Simulation summary

RuCl₂(CO)₃* dissociation to RuCl(CO)₃* + Cl* on NH/Ru(0001) with 7.9 NH species/nm² (1.02 nm² cell) was studied in optB88-vdW//rev-vdW-DF2 (remark: the same calculation in rev-vdW-DF2 missed its lab check on clean surfaces' barriers; the layer rearranges into a higher form than its reference, and a lower one may exist; the barrier may be too high, as the path starts above the reactants' lowest state), where its forward activation barrier from the adsorbed reactant equals 0.66 eV.